DFT results

With a collision-limit estimate on ωB97M-V//PBE0-D3(BJ), we obtain for the gas-phase reaction Pt(PMe3)4 → Pt(PMe3)3 + PMe3 (remark: not checked against measurements) a log10 k∞ (s⁻¹), upper bound, 200 °C of 9.2, a log10 k∞ (s⁻¹), upper bound, 300 °C of 11.2 and a log10 k∞ (s⁻¹), upper bound, 400 °C of 12.6.
With r²SCAN+rVV10, we obtain for the reaction C4H12NSi* + H2 → C4H13NSi + H* at a full inhibitor layer of bis(dimethylamino)dimethylsilane (bound by SiMe2(NMe2)2 + H* → SiC4H12N* + C2H7N; 2.0 per nm²) on amorphous TiO2 with 4.1 OH per nm² (1.46 nm² cell) (remark: one patch of a glass that a learned potential made) a final-state (FS) bond length of the new H–O bond of 0.96 Å.
With HSE06-D3(BJ)//r²SCAN+rVV10, we obtain for the reaction O-H* + HfCp2Cl2 → O-Hf(C5H5)Cl2* + CpH (HfCp2Cl2 = dichlorobis(cyclopentadienyl)hafnium) at a full inhibitor layer of acetylacetone (enol) (bound by Hacac + OH* → C5H7O2* + H2O; 3.3 per nm²) on amorphous HfO2 with 6.7 OH per 100 Å² of surface (supercell area of 1.19 nm²) (remark: not checked against measurements; from a constrained structure, not a true saddle; one patch of a glass that a learned potential made) an apparent activation energy relative to the separated reactants of 3.22 eV, a reaction barrier from the adsorbed state of 4.03 eV and an inhibitor-induced shift in transition-state energy (inhibited minus uninhibited surface, each at its best site) of 4.05 eV.
With DLPNO-CCSD(T)/CBS//B3LYP-D4 plus ωB97M-V/SMD solvation, we obtain for aqueous-phase oxidation by the HO2⁻ anion of the Ge–H bond in SiGe modeled as a GeH(SiH3)(OH)–H cluster (stepwise oxidative pathway, 1 M etchant, 3 added explicit waters) (remark: this method missed its lab check; no saddle was found, so a constrained structure stands in for it) a Gibbs free energy of the first transition state (Ge-O bond formation) relative to the separated reactants at 25 °C of 25.1 kJ mol⁻¹.
With HSE06 (partly with r²SCAN force constants) + T-matrix and Boltzmann transport, we obtain for Mo on C's site in 3C-SiC [F-43m] (charge +2, Mo relaxed off the site, no free-carrier scattering, 1e20 defects/cm³, 300 K, relaxation-time approximation) (remark: the same calculation in r2SCAN missed its lab check on dopants that give free carriers; the defect's scattering is probably a little low; may not be converged in the phonon mesh; from a small supercell, whose images affect the defect strongly) a phonon frequency at 50% thermal conductivity accumulation of 1.9 THz and a phonon mean-free-path threshold below which 50% of heat conduction occurs of 2700 nm.
With r2SCAN meta-GGA, we obtain for an O atom (bonded to 3 In; 3.71 Å from the defect) at interstitial H (charge -1; as a hydroxyl; nearest metals In at 2.6 Å, In at 2.7 Å, In at 3.0 Å, In at 3.2 Å and In at 3.2 Å) in am-In2O3 (remark: not checked against measurements; a learned potential made the glass; it may ionize in a larger cell; metals trap two of the electrons, and in HSE06 such forms are almost never as stable as charge +1; includes a lasting rearrangement of the glass; without the cell's charged background, about 0.2 eV higher per unit of positive charge; with the core hole its sign may differ) an initial-state O 1s core-level shift (CLS) from the mean O binding energy in the defect-free film of -0.30 eV and an initial-state O 1s core-level binding energy shift relative to the same atom in the defect-free structure of 0.18 eV.
Calculations on an inhibitor layer of butylsilane (bound by SiH3(nBu) + H* → SiC4H11* + H2) on amorphous Al2O3 with 7.2 OH per 100 Å² of surface (supercell area of 1.11 nm²) with r²SCAN+rVV10 (remark: this method missed its lab check on layers' densities and losses; one patch of a glass that a learned potential made; sensitive to the site; the slab has a lower form) yield a coverage at saturation, defined by site exhaustion or by further molecules gaining over 0.5 eV less than the first of 2.7 molecules per nm².
With transition-state theory on r²SCAN+rVV10, we obtain for the reaction HfCl4 → HfCl3* + Cl* at a full inhibitor layer of 3-hexyne (bound by hexyne → C6H9* + ½ H2; 3.4 per nm²), less one molecule per cell, on bare Co(0001) (1.47 nm² cell, gas at 10 Pa) (remark: not checked against measurements; from a constrained structure, not a true saddle; the top may be a constrained point on the way into the layer; with estimated vibrations) an Arrhenius activation energy referenced to the adsorbed state at 250 °C of 0.08 eV, a lg(A/s⁻¹) for the forward reaction of the adsorbed reactant, T = 250 °C of 13.6, a lg(k/s⁻¹) for the reaction starting from the adsorbed state, 250 °C of 12.8, a log10 of the backward rate constant (s⁻¹) at 250 °C of 10.5 and a log10 of the gross forward rate per site in s⁻¹ at 250 °C, not corrected for the reverse reaction of 4.1.